First-principles data

Compound, Symmetry, Case, experiment, Functional, Remark, Result
PbF2, Fm-3m, +1.2% biaxial strain in the (001) plane, -, DFT-PBE, -, total energy per atom referenced to zero strain 1.635 meV per atom; average in-plane stress (tensile positive) 1.259 GPa
O13Pb4Sb2Zr2, "Imm2, orthorhombic", -, -, DFT (r2SCAN), -, distance from oxygen to the furthest atom in its first coordination sphere 2.330 Å
O9Pb3SnTi2, "Pm, monoclinic", -2% biaxial strain in the (001) plane, -, DFT-PBEsol, -, distance from titanium to the furthest atom in its first coordination sphere 2.218 Å; εzz (z normal to the (001) plane) 1.640 %
As2LaRu3, "P6/mmm, hexagonal", -1.6% biaxial strain in the (0001) plane, -, DFT-PBEsol, -, εzz (z normal to the (0001) plane) 1.268 %
CGe5Sn2, "R3m, rhombohedral", -, -, PET-OMat-S (machine-learned potential), -, B0 59 GPa
Pb3MgSnS5, I4mm, "+3% biaxial strain in the (100) plane, other dimensions held", -, DFT (LDA), -, total energy per atom referenced to zero strain 16.25 meV per atom; average in-plane stress (tensile positive) 3.365 GPa
monocalcium silicate, "Pnma, orthorhombic", -, "CaSiO3 (wollastonite 1A, P-1): density = 2.9 g/cm³ (X-ray density)", DFT (LDA), -, mass density 4.326 g/cc; mean NN distance 1.889 Å; cell parameter a 5.013 Å; cell length b 7.064 Å; unit cell dimension c 5.036 Å; mean Si-site bond distance (CN = 6) 1.781 Å
Al2KNaTe4, "I422, tetragonal", -, -, vdW-DF-cx, without LO-TO splitting, top zone-centre optical mode 341 1/cm
BiCdClO2, "Cmcm, orthorhombic", -, -, PET-MAD-S 1.6 (machine-learned potential), without LO-TO splitting, top zone-centre optical mode 572 1/cm
cuprite (dicopper oxide), -, "+2.4% biaxial strain in the (001) plane, other dimensions held", -, AM05, -, total energy per atom referenced to zero strain 11.87 meV per atom; average in-plane stress (tensile positive) 5.699 GPa
CSi3, "R3m, rhombohedral", -, -, DFT-PBEsol, -, density of electronic states g(E) within roughly 0.2 eV on either side of the Fermi level 0.231 states/eV per atom; mean magnitude of the group velocity on the Fermi surface 8.250 10⁵ m/s
Mg3O7Zn4, "Imm2, orthorhombic", -, -, DFT-PBEsol, -, cell parameter a 3.234 Å; cell length b 22.52 Å; unit cell dimension c 4.546 Å; mass density 4.479 g/cc; mean NN distance 1.968 Å; d_min(Mg–first shell) 1.962 Å